Computed values

Calculations on w-Ga₀.₇₅Sc₀.₂₅N with mutually compensating cation and nitrogen vacancies (4.17% and 4.17% of the respective sublattices) (σ = 0, Ga₃₄Sc₁₂N₄₆ SQS (one configuration), homogeneous P reversal, wurtzite → h-BN-like → inverted wurtzite) with r2SCAN+rVV10 (remark: includes an atom's hop to another site) yield a volume per cation at the transition state of 22.84 Å³, a c/a ratio in the transition-state geometry of 1.336 and a calculated Eg (at the transition state) of 0.92 eV.

With transition-state theory on r2SCAN+rVV10, we obtain for tricarbonyl(1,3-cyclohexadiene)ruthenium adsorbed on TiN(111) with θ(O) = 1 at the next N sites and θ(H) = 1/3 on top of the O (A = 0.93 nm² per cell) (remark: not checked against measurements) an Arrhenius activation energy of molecular desorption at 250 °C of 0.78 eV, a log10 A (s⁻¹), molecular desorption, 250 °C of 18.1, a log10 of the rate constant for non-dissociative desorption in s⁻¹ at 150 °C of 8.8, a log10 of the rate constant for non-dissociative desorption in s⁻¹ at 250 °C of 10.6, a log10 of the rate constant for non-dissociative desorption in s⁻¹ at 350 °C of 11.8 and a log10 of the rate constant for non-dissociative desorption in s⁻¹ at 450 °C of 12.6.

With PBEsol, we obtain for the fcc Ir(111)/N (6.9 atoms/nm²)/fcc Ir(111) interface (stack order bottom → top, close-packed atomic rows parallel, both electrodes aligned) (remark: the same calculation in r2SCAN missed its lab check; an idealized interface) an interface-stack work of separation, weakest plane of 2.89 J m⁻².

Calculations on the reactant complex of the gas-phase silylation Ni(tmeda)Cl2 + Si2H6 → Ni(tmeda)(SiH3)Cl + SiH3Cl (triplet; tmeda: tetramethylethylenediamine) with PW6B95-D3(BJ)//ωB97X-D3(BJ) (ωB97X-V for some structures) (remark: not checked against measurements) yield an enthalpy relative to the separated reactants at 298 K of -31.2 kJ/mol.